Simulation summary

We ran optB88-vdW on rev-vdW-DF2 geometries on an ordered monolayer of the silanetriol C12H28O3Si (O-H* + R-Si(OH)3 → O-Si(OH)2R* + H2O, R = dodecyl) on hydroxylated α-Al2O3(1-102), with 4.1 terminal OH and 4.1 bridging OH per nm² (4.11 molecules per nm², 1 per cell) (remark: not checked against measurements; the silanes aren't cross-linked; protons moved, so the layer isn't quite the equation's product) and found that its energy change per molecule on reaction of the gas with the uncoated surface (negative if energy is released) is -3.16 eV.
We ran BEEF-vdW on rev-vdW-DF2 geometries on an ordered monolayer of the alkyne C8H6 (R-C≡CH → RCC* + ½ H2, R = phenyl) on clean tantalum (110) surface (surface density 3.72 molecules per nm², 2 in each cell) (remark: not checked against measurements) and found that its energy change per molecule on reaction of the gas with the uncoated surface (negative if energy is released) is -3.79 eV and its substrate workfunction (WF) before SAM deposition is 5.01 eV.
We ran r2SCAN+rVV10 on rev-vdW-DF2 geometries on an ordered monolayer of the amine C12H27N (R-NH2 → RNH2*, R = dodecyl) on bare tetragonal SrTiO3(001), SrO-ended (surface density 3.3 molecules per nm², 1 in each cell) (remark: not checked against measurements) and found that its energy change per molecule on reaction of the gas with the uncoated surface (negative if energy is released) is -1.75 eV.
When an ordered monolayer of the carboxylic acid C12H25NO2 (R-COOH → RCOO* + H*, R = 11-aminoundecyl, H* on a surface anion) on bare rutile SnO2(110) (3.11 molecules per nm², 2 per cell) is calculated with r2SCAN+rVV10 on rev-vdW-DF2 geometries (remark: not checked against measurements; sensitive to the slab's thickness), the energy change per molecule on reaction of the gas with the uncoated surface (negative if energy is released) is -3.54 eV.
When an ordered monolayer of the phosphonic acid C6H7O3P (R-PO(OH)2 → RPO3H* + ½ H2, R = phenyl) on clean rhodium (111) surface (surface density 4.02 molecules per nm², 2 in each cell) is calculated with rev-vdW-DF2 (remark: not checked against measurements), the energy change per molecule on reaction of the gas with the uncoated surface (negative if energy is released) is -1.86 eV, the ΔE_rxn per unit area (vs uncoated surface + gas, negative if exothermic) is -7.5 eV/nm² and the substrate workfunction (WF) before SAM deposition is 5.45 eV.
We ran rev-vdW-DF2 on an ordered monolayer of the sulfonic acid C8H18O3S (R-SO3H → RSO3* + H*, R = octyl, H* on a surface anion) on bare hexagonal La2O3(0001) (2.99 molecules per nm², 2 per cell) (remark: not checked against measurements; includes a rearrangement of the surface) and found that its energy change per molecule on reaction of the gas with the uncoated surface (negative if energy is released) is -3.12 eV and its ΔE_rxn per unit area (vs uncoated surface + gas, negative if exothermic) is -9.4 eV/nm².
When an ordered monolayer of the carboxylic acid C13H26O2 (R-COOH → RCOO* + ½ H2, R = dodecyl) on bare RuAl(110) (3.19 molecules per nm², 2 per cell) is calculated with rev-vdW-DF2 (remark: not checked against measurements; r2SCAN+rVV10's magnetism here may be an artefact), the energy change per molecule on reaction of the gas with the uncoated surface (negative if energy is released) is -2.20 eV, the ΔE_rxn per unit area (vs uncoated surface + gas, negative if exothermic) is -7.0 eV/nm² and the substrate workfunction (WF) before SAM deposition is 4.95 eV.
We ran optB88-vdW on rev-vdW-DF2 geometries on an ordered monolayer of the amine C4H11N (R-NH2 → RNH2*, R = butyl) on bare Al(111) (4.84 molecules per nm², 1 per cell) (remark: not checked against measurements; a thicker slab binds a little more weakly) and found that its energy change per molecule on reaction of the gas with the uncoated surface (negative if energy is released) is -1.03 eV.
When an ordered monolayer of the carboxylic acid C7HF5O2 (R-COOH → RCOO* + H*, R = pentafluorophenyl, H* on a surface anion) on uncoated AlN(10-10) substrate (surface density 2.59 molecules per nm², 2 in each cell) is calculated with optB88-vdW on rev-vdW-DF2 geometries (remark: not checked against measurements), the energy change per molecule on reaction of the gas with the uncoated surface (negative if energy is released) is -5.11 eV.
We ran r2SCAN+rVV10 on rev-vdW-DF2 geometries on an ordered monolayer of the carboxylic acid C5H10O2 (R-COOH → RCOO* + ½ H2, R = butyl) on clean copper (110) surface (surface density 5.58 molecules per nm², 1 in each cell) (remark: not checked against measurements; a thicker slab binds a little more weakly) and found that its energy change per molecule on reaction of the gas with the uncoated surface (negative if energy is released) is -1.67 eV.